Simulation summary

Calculations on an O atom (bonded to 3 Ga; 3.62 Å from the defect) at interstitial H (charge -1; as H on metal; nearest metals Ga at 1.6 Å, Ga at 2.3 Å, Ga at 2.4 Å, Ga at 2.9 Å and In at 3.2 Å) in indium gallium oxide (amorphous, 1 In per 5 Ga) with HSE06 on r²SCAN geometries (remark: such values missed their lab check; a learned potential made the glass; usually not the lowest form at this charge) yield a ¹⁷O C_Q of 5.20 MHz.